| Crystal | Space group | Theory | σ_abs/V for a small spherical nanoparticle in water at λ = 400–700 nm [μm²/μm³] | σ_abs/V for a small spherical nanoparticle in water at λ = 700–1350 nm [μm²/μm³] |
|---|---|---|---|---|
| ordered La₂Mg₀.₅Zn₀.₅ | P4/mmm | DFT (r2SCAN) | 18 | 4.7 |
| Mn₂Fe₂Co₂GaAl | P4̄m2 | DFT (r2SCAN) | 13 | 3.6 |
| Y₃TeO₇ | Cmcm | DFT (r2SCAN) | 1.1 | 0.73 |
| Hf2Zr2Pd | C2/m | DFT (r2SCAN) | 16 | 4.4 |
| Y₄GeAs₂Se | P2/m | DFT (r2SCAN) | 13 | 7.1 |
| Ba₂PdCu₃Sb₄ | P4̄m2 | DFT (r2SCAN) | 17 | 10 |
| Hf₄PdZn₃ | P4/mmm | DFT (r2SCAN) | 16 | 4.4 |
| V2Ir3Pt | Cmmm | DFT (r2SCAN) | 7.0 | 2.6 |
| CaPtSn | P-62m | DFT (r2SCAN) | 19 | 5.6 |
| Ir2TiAl | I4/mmm | DFT (r2SCAN) | 7.6 | 3.8 |
| ScRuPtAl | F4̄3m | DFT (r2SCAN) | 15 | 4.7 |
| Ba₂Cd₃In | Cm | DFT (r2SCAN) | 21 | 5.9 |
| Rh₅IrPt₄ | P4/mmm | DFT (r2SCAN) | 7.6 | 1.5 |
| Chevrel-phase YMo₆Se₈ | - | DFT (r2SCAN) | 6.9 | 1.4 |
| PuSF | P4/nmm | DFT (r2SCAN) | 3.5 | 5.8 |
| La₄Rh₃Pd | Pmm2 | DFT (r2SCAN) | 13 | 4.4 |